DFT results

compound  symmetry  system  method  remark  result
amorphous Ga-Zn oxide (Ga:Zn = 1:2)  -  O atom (bonded to 1 Ga and 2 Zn; 3.94 Å from the defect) at an O vacancy (charge +2; the missing O was bonded to 1 Ga and 2 Zn; nearest metals Zn at 2.4 Å, Ga at 2.4 Å, Zn at 3.0 Å, Zn at 3.2 Å and Zn at 3.5 Å)  LAK on r2SCAN geometries  such values missed their lab check; a learned potential made the glass  quadrupole coupling C_Q of ¹⁷O 3.68 MHz
molybdenum disilicide (MoSi2)  I4/mmm  point defect P_{i}, lowest-energy site, P coordinated by 4 Si and 4 Mo  r2SCAN meta-GGA  -  vibrational energy ħω of P in the fixed host (lowest of three modes) 42 meV; vibrational energy ħω of P in the fixed host (middle of three modes) 55 meV; vibrational energy ħω of P in the fixed host (highest of three modes) 55 meV
Ni(CO)4 adsorbed on Al-terminated NiAl(100)  -  -  rev-vdW-DF2  some starts fell apart, so it may be short-lived  zero-point energy change on adsorption -0.03 eV; net Bader charge on the adsorbate -3.31 e; work function change on adsorption (one adsorbate per 1.0 nm²) 0.49 eV; highest harmonic wavenumber of the adsorbate 2036 cm-1
hydroxylated monoclinic HfO2(-111), with 2.3 terminal OH and 2.3 bridging OH per nm²  -  Cl atom (bonded to Hf of the surface) of reacted PCl3 (split into Cl2P (on Hf and O) and Cl (on Hf)), coverage 0.76 per nm²  r2SCAN ΔSCF on r2SCAN+rVV10 geometries  its lab check passed, but had no case like this; other products may be lower  core-level Cl 2p3/2 binding energy (from the vacuum level of the adsorbate-free surface, calibrated to one measured line) 202.78 eV
amorphous Ga-Zn oxide (Ga:Zn = 5:1)  -  O atom (neighbours Ga at 1.83 Å (which has 4 O), Ga at 1.84 Å (4 O), Zn at 2.02 Å (5 O)), defect-free, quenched sample 7, 1 eV broadening, energy scale calibrated to ZnO's measured peak  r2SCAN with half a core hole  not checked against measurements; a learned potential made the glass  peak cross-section of the O K-edge absorption (1st of 3 peaks) 1.23 Mb; peak cross-section of the O K-edge absorption (2nd of 3 peaks) 0.68 Mb; peak cross-section of the O K-edge absorption (3rd of 3 peaks) 0.50 Mb
Re diffusion along the coincidence-site-lattice interface between Mo(110) and Ti-terminated TiN(111)  -  14:13 supercell match, relative rotation 0.8°, with the strain (0.2% and -2.7%) applied to TiN  r2SCAN meta-GGA  this method missed its lab check; an idealized interface  migration barrier of the pair of substitutional Re and a vacancy on Mo sites (along [-111]) 1.53 eV; migration barrier of the pair of substitutional Re and a vacancy on Mo sites (along [1-12]) 1.53 eV
amorphous Si3N4 with 4.3 NH2/nm² and 4.3 NH/nm²  -  band of the antisymmetric N-H stretch of weakly hydrogen-bonded NH2 bonded to Si (one mode per cell) at the reacting site after the step N-H* + Hf(NMe2)4 → N-Hf(NMe2)3* + HNMe2, cell area 1.2 nm²  rev-vdW-DF2  not checked against measurements; one small patch, and a learned potential made the glass; the product may have lower forms  infrared intensity (per cell, field normal to the surface) 1.9 km/mol
an O vacancy with added F near the interface of amorphous SiO2 on amorphous InGaZnO4  -  2.2 Å into the amorphous InGaZnO4 from interface 1  HSE06 hybrid DFT  one site in one model; a lower structure may be missing; not checked against measurements  binding energy (positive if bound) relative to interstitial F 5.1 Å into the amorphous InGaZnO4 (Fermi level at the VBM of amorphous InGaZnO4) 2.15 eV; binding energy (positive if bound) relative to interstitial F 5.1 Å into the amorphous InGaZnO4 (Fermi level at mid-gap of amorphous InGaZnO4) 2.15 eV
otherwise H-covered AlN(0001)  -  reaction In(CH3)3(g) + NH2* → NH(In(CH3)2)* + CH4(g) (exchange with a surface group; the two bonds swap partners) at a surface Al atom, H on three top atoms in four, a neighbouring Al bears H, 1.00 nm² cell  r2SCAN+rVV10  not checked against measurements; other bonds change too; the surface rearranged as it relaxed  reaction energy (from the separated reactants to the separated products) -2.24 eV; reaction energy (from the separated reactants to the adsorbed products, before desorption) -2.41 eV; desorption energy of the gaseous product 0.18 eV
low-density amorphous InGaZnO4 (5.53 g/cm³)  -  O atom (of a hydroxyl; neighbours In at 2.15 Å (which has 6 O), In at 2.19 Å (6 O), In at 2.48 Å (6 O); H at 0.964 Å; 0.96 Å from the defect) at interstitial H (charge +1; as a hydroxyl; nearest metals In at 2.6 Å, Zn at 2.7 Å, In at 2.8 Å, Ga at 3.0 Å and In at 3.1 Å), broadened by 1 eV, energy scale aligned to the experimental peak of ZnO  r2SCAN with a full core hole  not checked against measurements; a learned potential made the glass  peak cross-section of the O K-edge absorption (1st of 2 peaks) 1.44 Mb; peak cross-section of the O K-edge absorption (2nd of 2 peaks) 0.89 Mb
anatase titanium dioxide  -  point defect Mn_{Ti}, charge +1, spin 2, about Cs symmetry, nucleus: Ti with 6 O at 1.91 to 1.99 Å, 3.0 Å from the atom with the most spin  DD-PBE0 on HSE06 geometries  not checked against measurements; a lower, rearranged state exists; a state with opposed spins is lower; the ground state is unsure  quadrupole coupling eQVzz/h of ⁴⁷Ti -5.35 MHz
SiHI2 on Co/Si-terminated CoSi(100) with 1.3 iPr-amd nm⁻² preadsorbed  -  1.56 nm² cell, iPr-amd: N,N'-diisopropylacetamidinate  optB88-vdW//rev-vdW-DF2  the same calculation in rev-vdW-DF2 missed its lab check on clean surfaces; a bond is so stretched that an adsorbate may be little more than its pieces  formation energy (against HI(g), SiH4(g) and H2(g)) -3.72 eV
cleavage of chlorine from surface-bound AlH2Cl, with AlH2 and Cl both staying adsorbed, on Ni2Al3(10-11) terminated by aluminum  -  -  harmonic transition-state theory on rev-vdW-DF2  this method missed its lab check on barriers  log10 of the forward rate constant in s⁻¹ (200 °C) 10.3; log10 of the forward rate constant in s⁻¹ (300 °C) 10.7; log10 of the forward rate constant in s⁻¹ (400 °C) 11.0; log10 of the backward rate constant in s⁻¹ (300 °C, per site at unit coverages) 9.6; log10 of the reaction probability per collision from the gas (300 °C) 0.0
reaction Ru(CH2CHCH2)2(cod)* → Ru(CH2CHCH2)2* + cod* on Ru(0001) precovered with 7.5 O per nm²  -  1.59 nm² cell, cod: 1,5-cyclooctadiene  optB88-vdW//rev-vdW-DF2  the same calculation in rev-vdW-DF2 missed its lab check on clean surfaces' barriers; the clean surface's value is doubtful; it binds differently on the clean surface  energy of the transition state less that on the clean surface, both relative to the gas -0.29 eV
clean (0001) surface of titanium  -  surface Ti atom (bonded to 9 Ti, and to C and Co of the adsorbate; 0.2 Å above the adsorbate-free surface's top heavy atom) beside the adsorbed product of the step CoCp(CO)2 → Co(C5H5)(CO)* + CO*, adsorption density 0.84 nm⁻²  r2SCAN on r2SCAN+rVV10 geometries  the product may have lower forms  Bader charge of Ti (ground state) 0.27 e; Bader charge of Ti (with the core hole, counting its charge) -0.31 e
Ru(CO)5_ad → Ru(CO)4_ad + CO_ad on H-precovered RuAl(100) (Al-term., 16.1 H_ad/nm²)  -  surface cell area 1.61 nm²  harmonic transition-state theory on r2SCAN+rVV10//rev-vdW-DF2  the same calculation in rev-vdW-DF2 missed its lab check on clean surfaces' barriers; any barrier to entering the layer is left out; may be too fast, as any rise to the separated fragments isn't counted  log10 of the reaction probability per collision from the gas (300 °C, if the layer doesn't block it) 0.0
carbon (C)  Fd-3m  Mg_{C}–O_{C}, charge -1, spin 1/2, about Cs symmetry, nucleus: C with 4 C at 1.53 to 1.54 Å, 3.7 Å from the atom with the most spin, mean of 2 alike  r2SCAN on HSE06 geometries  -  net spin on the atom (in its Voronoi cell) 0.011 electrons
hydroxylated wurtzite ZnO(0001) (5.6 bridging OH/nm²)  -  Sn atom (in C4H13N2OSn; bonded to 2 N and O, and to 2 O of the surface) of the adsorbed product of the step O-Sn(NMe2)3* + H2O → O-Sn(NMe2)2(OH)* + HNMe2 (earlier: Sn(NMe2)4 binds at O-H and loses NMe2 as HNMe2), adsorption density 0.92 nm⁻²  HSE06 ΔSCF on r2SCAN+rVV10 geometries  not checked against measurements; the slab has an unscreened polarization field; the product may have lower forms  core-level Sn 3d5/2 binding-energy shift (relative to Sn bonded to 4 N in gaseous Sn(NMe2)4) -2.20 eV
reaction ZrCp2Cl2* + SiCl3* → ZrCp2Cl* + SiCl4* on Si-terminated ZrSi2(021) (axes c < a < b)  -  -  optB88-vdW//rev-vdW-DF2  the same calculation in rev-vdW-DF2 missed its lab check; the top lies below the separated reactants or products  activation barrier from the separately adsorbed reactants 1.20 eV
regular Si-O bond adjacent to the HfSiO4/Si(001) interface  -  0.1 Å into the Si from interface 1, the upper (001) face of Si against HfSiO4, total charge 0, reaction: among the atoms of Si-O + H2O, a step that breaks O-H and forms Si-O and O-H  HSE06 hybrid DFT  one path at one site in one model; not checked against measurements  reaction energy (final less initial state) 1.15 eV
α-quartz SiO2(10-10) with 7.6 vicinal silanols per nm²  -  ordered monolayer of the silanetriol C4H12O3Si (O-H* + R-Si(OH)3 → O-Si(OH)2R* + H2O, R = butyl), 3.82 molecules/nm², 1 per cell  r2SCAN+rVV10 on rev-vdW-DF2 geometries  this kind of calculation missed its lab check; such changes were mostly too negative; the silanes aren't cross-linked  change in work function on coating (the step in the vacuum level, with no band bending) -0.29 eV
the reactant complex of the gas-phase ligand exchange Mo(N(CH3)2)4 + AlCl3 → Mo(N(CH3)2)3Cl + Al(N(CH3)2)Cl2  -  singlet  r2SCAN-D4//ωB97X-D3(BJ) (ωB97X-V for some structures)  not checked against measurements; spin-contaminated  enthalpy at 298 K relative to the separated reactants -180.0 kJ/mol
short-circuited metal-insulator-metal stack (metal: W(110), insulator: wurtzite Al0.67Sc0.33N(0001))  -  8 cation planes thick, ordered alloy with zigzag chains of the rarer cation, bcc W strained to fit the film, abrupt single-domain model, with 1/3 N removed for each outermost cation at its top interface, at the bottom electrode  PBEsol on r2SCAN+rVV10 geometries  the same calculation in r2SCAN+rVV10 missed its lab check; includes any change in the interface's bonding  change in the electron barrier on polarization switching (pointing away from the electrode minus toward it) -0.46 eV
GaN(0001), 3/4 OH- and 1/4 H2O-terminated at the surface Ga atoms  -  reaction O-H* + Ti(NMe2)4 → O-Ti(NMe2)3* + HNMe2 (first ligand exchange), 1.05 nm² surface cell  rev-vdW-DF2//r2SCAN+rVV10  r2SCAN+rVV10 missed its lab check on barriers; a higher saddle may lie on the way; other bonds change too; the polar slab has an unscreened field; the saddle covers only a later part of the step; the saddle covers only part of the step; the saddle may be that of another motion  reverse barrier (from the adsorbed products) 0.39 eV
amorphous In-Ga-Zn oxide (In:Ga:Zn = 1:4:1)  -  O atom (bonded to 1 In, 1 Ga and 1 Zn at 1.82 to 2.11 Å), defect-free, quenched sample 4  LAK on r2SCAN geometries  such values missed their lab check; a learned potential made the glass  quadrupole coupling C_Q of ¹⁷O 5.78 MHz
Au_6 cluster on monolayer MoSe2  -  most stable configuration found, no reaction with the surface  r2SCAN+rVV10  this method missed its lab check; the flat form isn't level  binding energy per atom against isolated adatoms (positive if bound) 1.46 eV; energy per atom relative to the bulk metal 1.32 eV; binding energy per atom against free atoms (positive if bound) 2.50 eV; energy to split into adsorbed clusters of 4 and 2 atoms 1.87 eV; energy to split into adsorbed clusters of 3 and 3 atoms 2.65 eV
rhombohedral lanthanum aluminate  R-3c  point defect Hf_{Al}, Δμi = 0 for all elements, relative to the elemental phases  r2SCAN with HSE06 band edges  not checked against measurements  formation energy with Fermi level in mid gap -0.63 eV; most stable charge with Fermi level in mid gap 1 e
layered hexagonal (held flat) AlN with Mg on 12.5% of the cation sites and Zr on 12.5% of the cation sites, with the dopants filling whole columns along c  -  stress-free, Al36Mg6Zr6N48 cell  GGA-PBEsol  not checked against measurements  lattice constant a 3.378 Å; lattice constant c 4.308 Å
bond cleavage in H2O* yielding OH* and H* on the (211) facet of Ir after preadsorption of 1.6 C5H4Et per nm²  -  surface cell area 1.82 nm²  RPBE//rev-vdW-DF2  -  activation barrier from the adsorbed reactant 0.49 eV; reverse activation barrier from the separately adsorbed products 1.17 eV
the aqueous cleavage of the Si-Si bond of Si(OH)3-SiH2CH3 (a cluster model of carbon-doped silicon) by HF  -  3 further explicit waters, etchant at 1 mol/L, associative path  ωB97M-V/C-PCM//B3LYP-D4  this method missed its lab check  Gibbs energy of the reactant complex relative to the separated reactants (25 °C) 20.0 kJ/mol; Gibbs energy of the first transition state relative to the separated reactants (Si-F forms, 25 °C) 67.7 kJ/mol; Gibbs energy of the intermediate relative to the separated reactants (adduct, 25 °C) 56.6 kJ/mol; Gibbs energy of the second transition state relative to the separated reactants (Si-Si breaks and 3 H transfers, 25 °C) 111.0 kJ/mol; Gibbs energy of the product complex relative to the separated reactants (25 °C) -116.9 kJ/mol
alpha-beryllium oxide  -  B_{Be}–H_{i}, charge 0, atom: B with 1 H at 1.14 Å and 3 O at 1.51 to 1.52 Å, part of the defect  r2SCAN meta-GGA  -  Bader charge of B (ground state) 2.25 e
AlI3* dissociation to AlI2* and I* on the Al/Sc-terminated Al3Sc(111) surface at a preadsorbed N(CH3)2 coverage of 4.3 nm⁻²  -  surface cell area 1.16 nm²  harmonic transition-state theory on optB88-vdW//rev-vdW-DF2  the same calculation in rev-vdW-DF2 missed its lab check on clean surfaces' barriers; an adsorbed state may be short-lived; the layer rearranges into a higher form than its reference, and a lower one may exist; may be too fast, as any rise to the separated fragments isn't counted  log10 of the forward rate constant in s⁻¹ (200 °C) 5.8; log10 of the forward rate constant in s⁻¹ (300 °C) 7.1; log10 of the forward rate constant in s⁻¹ (400 °C) 7.9